First-principles data

Ce2SiO4Te (Pbcm) by r2SCAN+U -> hole effective mass along b 0.95 m_0, effective mass of holes in the c direction 14 m_0, a-axis hole mass mh,a 47 m_0